We ran DFT (PBEsol) on a neutral As-on-Ga antisite (site 1 of 6) in InGa6P2As5 (Cm) (28-atom cell, from the pure elements) and found that its defect formation energy is 2.12 eV. We ran r2SCAN+SOC on neutral antisite Mg on the Y sublattice (MgY) in tetragonal MgY2ScC (P4/mmm) (40-atom supercell, referenced to the pure elements) (remark: doubtful: it includes the strain energy of another functional's geometry) and found that its defect formation energy is 1.17 eV. We ran DFT (r2SCAN) on neutral antisite Mg on the Al sublattice (MgAl) (4-fold site) in tetragonal SrMgAl3 (I-4m2) (45-atom supercell, referenced to the pure elements) and found that its defect formation energy is 0.40 eV. When a neutral P self-interstitial (P_i) in triclinic Y6As2PTe3 (P-1) (36-atom supercell, referenced to the pure elements) is calculated with DFT (PBEsol), the defect formation energy is 1.72 eV. When a neutral Rh vacancy (next to 3 Cu and 9 Rh) in Rh3Cu (P-6m2) (36-atom cell, Cu-rich) is calculated with DFT (r2SCAN), the defect formation energy is 1.77 eV. We ran DFT (LDA) on a neutral Si-on-Mo antisite in W2MoSiC4 (P3m1) (32-atom cell, from the pure elements) (remark: doubtful: it includes the strain energy of another functional's geometry) and found that its defect formation energy is -0.27 eV. When a neutral vacant S site (VS) (site 3 of 5) in monoclinic Pb5SnS5Se (Pm) (24-atom supercell, referenced to the pure elements) is calculated with DFT (PBEsol), the defect formation energy is 2.10 eV. When a neutral vacant Cd site (VCd) in monoclinic CdSnSiO5 (C2/c) (48-atom supercell, referenced to the pure elements) is calculated with DFT (PBEsol), the defect formation energy is 5.57 eV. When a neutral Zr vacancy in Zr6CN2 (P-31m) (27-atom cell, from the pure elements) is calculated with MACE-MPA-0 (machine-learned potential), the defect formation energy is 3.64 eV. We ran BLYP on a neutral Sn vacancy (site 3 of 3) in LaTa6Sn6 (P6/mmm) (26-atom cell, from the pure elements) (remark: doubtful: it includes the strain energy of another functional's geometry) and found that its defect formation energy is 2.12 eV. We ran DFT (PBEsol) on a neutral Zn interstitial in Ba4Zn4N (I4/mmm) (36-atom cell, from the pure elements) and found that its defect formation energy is 0.39 eV. We ran DFT (PBEsol) on neutral antisite Ta on the Ir sublattice (TaIr) (next to 10 Ir and 2 Ta) in cubic TaIr7 (Fm-3m) (supercell of 32 atoms, under iridium-rich conditions) (remark: doubtful) and found that its defect formation energy is 1.61 eV.